Simulation summary

Compound; Symmetry; Functional; κL (Slack, 300 K) [W/mK]; observed
Ag2InAlSe4; I-4; Slack's formula on r2SCAN's elastic constants; 0.8; -
scheelite-type BaWO4; I41/a; Slack's formula on r2SCAN's elastic constants; 1.6; thermal conductivity 3 W/(m K) (tetragonal)